Simulation summary

r2SCAN+U predicts that the (100) surface of CaCrF5 (C2/c) has a surface energy γ of 0.67 J m-2.
DFT-r2SCAN gives the (110) zinc-blende cadmium selenide surface (F-43m, no. 216) a surface energy γ of 0.37 J m-2.
r2SCAN+rVV10 gives the (201) surface of CF4 (C2/c) a surface energy γ of 0.10 J m-2.
DFT-PBEsol gives the (1-10) surface of TiV5 (P-1) a surface energy γ of 2.83 J m-2.
DFT-r2SCAN predicts that the (100) Ce2Rh4Pt2B surface (P4/mmm, no. 123) has a surface energy γ of 1.89 J m-2.
DFT-r2SCAN predicts that the (110) surface of Y12Co5Bi (Immm) has a surface energy γ of 1.03 J m-2.
r2SCAN+rVV10 predicts that the (101) AgCdAlTe3 surface (Cc, no. 9) has a surface energy γ of 0.43 J m-2.
r2SCAN+rVV10 gives the (102) monocalcium aluminate surface (P21/m, no. 11) a surface energy γ of 1.49 J m-2.
DFT-r2SCAN predicts that the (111) Ga4GeS4 surface (Pa-3, no. 205) (remark: may be polar) has a surface energy γ of 0.77 J m-2.
r2SCAN+rVV10 predicts that the (40-1) Cd2Sn2As3P surface (C2, no. 5) has a surface energy γ of 0.80 J m-2.
DFT-r2SCAN gives the (0001) alpha-tantalum hemicarbide surface a surface energy γ of 3.13 J m-2.
DFT-r2SCAN predicts that the (013) HfTa3N6 surface (P21/m, no. 11) has a surface energy γ of 1.74 J m-2.
r2SCAN+rVV10 gives the (210) RaBrCl surface (Pnma, no. 62) (remark: perhaps lowered by a distortion) a surface energy γ of 0.34 J m-2.
DFT-r2SCAN gives the (10-10) GdPdZn surface (P-62m, no. 189) a surface energy γ of 1.25 J m-2.
DFT-r2SCAN gives the (100) surface of Tl2HgSnSe4 (I-42m) a surface energy γ of 0.18 J m-2.
DFT-r2SCAN predicts that the (130) Sc6Ni2Pd surface (Immm, no. 71) (spin polarization neglected) has a surface energy γ of 1.42 J m-2.
r2SCAN+D4 predicts that the (102) C2Te2F6 surface (P21/c, no. 14) has a surface energy γ of 0.09 J m-2.
r2SCAN+rVV10 predicts that the (121) Cd4ZnTe5 surface (I-4, no. 82) has a surface energy γ of 0.50 J m-2.
DFT-r2SCAN gives the (103) MnNiAl2 surface (P4/mmm, no. 123) a surface energy γ of 1.80 J m-2.
DFT-r2SCAN predicts that the (116) TaCo2Al5 surface (I4/mmm, no. 139) (spin polarization neglected) has a surface energy γ of 2.12 J m-2.
DFT-r2SCAN gives the (210) surface of Ti2TaSn (Fm-3m) a surface energy γ of 2.02 J m-2.
DFT-r2SCAN gives the (113) TiGeSb surface (P4/nmm, no. 129) a surface energy γ of 1.12 J m-2.
DFT-r2SCAN gives the (001) CaAu3Si surface (P4/nmm, no. 129) a surface energy γ of 0.91 J m-2.
DFT-r2SCAN gives the (110) monoclinic indium germanate surface a surface energy γ of 0.97 J m-2.
DFT-r2SCAN predicts that the (10-12) ScCrTeO6 surface (P321, no. 150) (remark: may be polar) has a surface energy γ of 1.45 J m-2.
DFT-r2SCAN predicts that the (100) MnFe4Ga surface (P-1, no. 2) has a surface energy γ of 2.00 J m-2.
DFT-r2SCAN gives the (102) surface of LiCaGe2 (Pnma) a surface energy γ of 0.59 J m-2.
DFT-r2SCAN predicts that the (0001) ZrCo6Ge6 surface (P6/mmm, no. 191) (spin polarization neglected) has a surface energy γ of 1.82 J m-2.
DFT-r2SCAN predicts that the (010) Th2NiC surface (Cmcm, no. 63) (spin polarization neglected) has a surface energy γ of 1.07 J m-2.
r2SCAN+U+rVV10 gives the (110) Sr2Ag2O5 surface (Pna21, no. 33) a surface energy γ of 0.88 J m-2.
r2SCAN+rVV10 gives the (110) PdSe2I6 surface (P-1, no. 2) a surface energy γ of 0.22 J m-2.
DFT-r2SCAN gives the (331) Zr2Al3 surface (Fdd2, no. 43) a surface energy γ of 1.91 J m-2.